DFT results

Within SCAN+rVV10, Ta$_{4}$Se$_{5}$S$_{3}$ (Cm) is found to have a density of states within about 0.4 eV of the Fermi level of 0.443 states/eV per atom and an energy of mixing from TaSe2 and TaS2 in the R-3m structure of -0.083 meV/atom. The (001) facet of antiferroelectric NaCN (t$_{film}$ = 14.6 Å) was studied in HSE06 hybrid DFT, where its calculated smallest direct gap equals 6.079 eV. Within PBEsol+SOC, a neutral Ge vacancy in Sn2Ge3SiN8 (R3m) (28-atom cell) is found to have a net spin moment of the cell of 3.975 μB, a largest spin moment on one atom of 0.501 μB and a largest orbital moment on one atom, in size of 0.002 μB. Within optPBE-vdW, a $\mathrm{Pd_{Ni}}$ center in Ni$_{3}$ZnSi$_{2}$ (P6/mmm) (1-in-18 replacement) is found to have a density of states within about 0.4 eV of the Fermi level of 0.419 states/eV per atom. Within DFT (PBEsol), Ta3Mo5 (I4/mmm) is found to have a lowest optical phonon at the zone centre (negative if imaginary) of 115.7 cm⁻¹. Within r2SCAN meta-GGA, a $\mathrm{Mn_{Cu}}$ center in α-CuI$_{2}$O$_{6}$ (1-in-4 replacement) is found to have a net spin moment of the cell of 7.971 μB and a largest spin moment on one atom of 4.285 μB. Within HSE06 hybrid DFT, the (11-20) facet of Nb$_{2}$CSb (R-3m) (t$_{film}$ = 11.4 Å) is found to have a work function of 4.0 eV. The (100) facet of V$_{2}$In (I4/mmm) (t$_{film}$ = 6.3 Å) was studied in r2SCAN meta-GGA, where its density of states within about 0.2 eV of the Fermi level equals 1.228 states/eV per atom. A neutral B vacancy in Al3B2As5 (I-4m2) (50-atom cell, from the pure elements) was studied in HSE06 hybrid DFT (remark: doubtful: it includes the strain energy of another functional's geometry), where its formation energy equals 1.9 eV. The (101) surface of Pt5PdZn4 (P4/mmm) (11.1 Å film) was studied in BEEF-vdW, where its density of states within about 0.2 eV of the Fermi level equals 0.481 states/eV per atom. LuBiO$_{3}$ (R3c) was studied in r2SCAN meta-GGA, where its volume equals 15 Å³/atom. Within r2SCAN meta-GGA, cubic Hf3AuN (Pm-3m, #221) is found to have a volume of 17 Å³/atom.